Computed values

With RPBE, we obtain for Si (Fd-3m) (in tension along [211], other stresses relaxed) (remark: the same calculation in r2SCAN missed its lab check) an ideal tensile strength σ_ideal at the first Cauchy stress maximum of 19.1 GPa.

Calculations on ordered Ge-for-Al substitution (1 per 8 Al sites) in AlN (aluminium nitride) (P6₃mc) (wurtzite-type, uncharged Al₇GeN₈ cell in space group P3m1, [0001] tensile loading with all other stresses relaxed to zero) with HSE06 on r2SCAN geometries (remark: not checked against measurements; earlier instabilities weren't tested) yield an estimated ideal tensile strength σ_ideal at the r2SCAN peak-stress strain of 30.5 GPa.

With r2SCAN, we obtain for an ordered alloy with Sc on 1 of 6 Ga sites in GaN (P63mc) (wurtzite structure, neutral Ga5ScN6 cell of symmetry P31m, in tension along [0001], other stresses relaxed) (remark: not checked against measurements; earlier instabilities weren't tested) an ideal tensile strength σ_ideal at the first Cauchy stress maximum of 29.8 GPa, a critical engineering strain εc at peak tensile stress of 13.9 % and a change in ideal tensile strength relative to the pure host of -13.9 %.

With r2SCAN, we obtain for Re substituting for Mo at the Σ5 (310)[001] symmetric tilt grain boundary in bcc Mo (one Re atom per 0.31 nm² of boundary, pulled along its normal at 0 K with the lateral lattice held, 52-site bicrystal 5.2 Å across at its narrowest with boundaries 13 Å apart) (remark: not checked against measurements; usually a few % past an instability) a σ_ideal (peak normal tensile stress) of 27.8 GPa.

With RPBE, we obtain for interstitial P at the Σ7 (321)[-111] symmetric tilt grain boundary in bcc W (60-site bicrystal (narrowest width 5.5 Å, GBs 13 Å apart) with one P per 0.38 nm² of GB, stretched normal to the GB plane at 0 K with the lateral cell vectors frozen) (remark: not checked against measurements; usually a few % past an instability) a σ_ideal (peak normal tensile stress) of 27.7 GPa.